Computed values

| compound | symmetry | case | functional | result |
|---|---|---|---|---|
| MoN₂V | P4/mmm | at 10 GPa | DFT (PBEsol) | lattice parameter along the a axis 2.943 Å; lattice parameter c 4.159 Å; theoretical density 8.065 g/cm³; ⟨dNN⟩ 2.079 Å; shortest V–neighbor distance in the first coordination shell 2.079 Å; first-shell V bond distance (max.) 2.081 Å |
| AsCa₃Sb | Pmm2 | -1% biaxial strain in the (001) plane | DFT (PBE) | lattice parameter along the a axis 4.745 Å; unit-cell parameter b 5.235 Å; lattice parameter c 7.285 Å; theoretical density 2.908 g/cm³; ⟨dNN⟩ 2.991 Å; shortest As–neighbor distance in the first coordination shell 2.932 Å |
| CoNiPt₆Si₈ | Cm | +3% biaxial strain in the (001) plane | DFT (PBEsol) | lattice parameter along the a axis 12.10 Å; unit-cell parameter b 7.283 Å; lattice parameter c 5.299 Å; theoretical density 10.76 g/cm³; ⟨dNN⟩ 2.375 Å; shortest Si–neighbor distance in the first coordination shell 2.332 Å |
| Ge₄SSe₃ | Pm | - | rVV10 | lattice parameter along the a axis 4.507 Å; unit-cell parameter b 3.889 Å; lattice parameter c 11.13 Å; theoretical density 4.763 g/cm³; ⟨dNN⟩ 2.569 Å; conventional-cell β 90.41 degrees |